the reaction Mo(acac)3* + O* → Mo(CH3C(O)CC(CH3)O)(acac)2* + OH* on Mo(110) (acac: acetylacetonate) was studied in rev-vdW-DF2 (remark: this method puts whole depositions too far uphill), where its reaction energy (each species adsorbed separately) equals 0.80 eV.

The reaction Hf(NEtMe)4 → Hf(NEtMe)3* + NEtMe* (Hf(NEtMe)4 = tetrakis(ethylmethylamido)hafnium) at a full inhibitor layer of ethanol (bound by EtOH → C2H5O* + ½ H2; 4.7 per nm²), less one molecule per cell, on bare Cu(111) (1.48 nm² cell) was studied in optB88-vdW//r2SCAN+rVV10 (remark: not checked against measurements; a product has no bond to the surface, and might desorb; includes a rearrangement of the surface; the inhibitors move aside, over an unknown barrier), where its reaction energy (from the separated reactants to the adsorbed products) equals -1.46 eV.

Within optB88-vdW//rev-vdW-DF2, the elementary step CH2OH* + * → HCHO* + H* on Ru(0001) (remark: not checked against measurements) is found to have a reaction energy (each species adsorbed separately) of -0.48 eV.

Within r2SCAN+rVV10//rev-vdW-DF2, bond cleavage in HCO* yielding CO* and H* on the Mo/N-terminated (001) facet of β-phase Mo2N (remark: not checked against measurements) is found to have a reaction energy (each species adsorbed separately) of -0.10 eV.

RhH(PF3)2(a) → RhH(PF3)(a) + PF3(a) on the rhodium (111) surface was studied in rev-vdW-DF2 (remark: this method puts whole depositions too far uphill; a bond is so stretched that an adsorbate may be little more than its pieces; a ligand is bound by another atom than usual), where its reaction energy (each species adsorbed separately) equals -0.18 eV.

The reaction O-H* + O-ZnMe* → (O)2Zn* + CH4 (later ligand exchange; following O-H* + ZnMe2 → O-ZnMe* + CH4; the grafted Zn is bonded to one O of the surface) on OH-covered a-SiO2 with 4.1 OH nm⁻² (slab model with a 1.45 nm² lateral cell) was studied in ωB97M-V//r2SCAN+rVV10 (remark: not checked against measurements; one patch of a glass that a learned potential made), where its reaction energy (to the separated products, at the best site found) equals 0.04 eV.

Within optB88-vdW//rev-vdW-DF2, the reaction Al(C2H5)3Cl* → Al(C2H5)3* + Cl* on Al/Ir-terminated IrAl(110) (remark: this method puts whole depositions too far uphill; a bond is so stretched that an adsorbate may be little more than its pieces) is found to have a reaction energy (each species adsorbed separately) of -0.27 eV.

I atom transfer from adsorbed SiCl3I to the Si-terminated NbSi2(10-12) surface, leaving SiCl3* was studied in RPBE//rev-vdW-DF2 (remark: not checked against measurements), where its reaction energy (each species adsorbed separately) equals -0.96 eV.

The reaction Mo(cht)(CO)3 → C10H7MoO3* + H* (by C-H scission, with the H going to the surface's N; Mo(cht)(CO)3 = tricarbonyl(cycloheptatriene)molybdenum) on clean TiN(100) (1.16 nm² of surface per supercell) was studied in r2SCAN+rVV10 (remark: not checked against measurements), where its reaction energy (from the separated reactants to the adsorbed products, with the surface annealed) equals -0.84 eV.

Within optB88-vdW//rev-vdW-DF2, the reaction cyclo[CH(SiCl2)CHCHCHCH]* → (Cp)* + SiCl2* on Si-terminated C49-TiSi2(021) (axes a < c < b) (remark: not checked against measurements) is found to have a reaction energy (each species adsorbed separately) of 0.02 eV.

The reaction Si-CH3 + H2O → Si-OH + CH4 of one molecule with one Si-CH3 bond in organosilica glass (SiCOH) with Si:CH3 = 3:2 (model composition Si27C18O45H54) (attack at the Si of one SiO3C1 unit, 1.84 Å bond taken as typical, leaving C attached to 3 H and 1 Si at 110°, 111° and 111° to this bond) was studied in r2SCAN+rVV10 (remark: this method missed its lab check on reaction energies; the glass is a bond-switching model), where its reaction energy (from the free gas and the empty glass, with the by-product removed to the gas, negative if favourable) equals -1.15 eV.

the reaction Sc(N(CH3)2)3* → Sc(CH3NCH2)(N(CH3)2)2* + H* on Al/Sc-terminated Al3Sc(111) was studied in r2SCAN+rVV10//rev-vdW-DF2 (remark: this method puts whole depositions too far uphill), where its reaction energy (each species adsorbed separately) equals -0.12 eV.